First-principles data

crystal & theory & remark & barrier to pass through the sheet from where it lands [eV] \\
\hline
one V atom on suspended single-layer 1H-MoSe$_2$ with a vacancy cluster of one Mo plus its six nearest-neighbour Se atoms & RPBE on r²SCAN+rVV10 geometries & not checked against measurements; the top is a crossing of two electronic states; the empty opening is metastable; a trap on the path costs more to leave; leaving the opening costs more; this method shows no barrier at that structure & -0.05 \\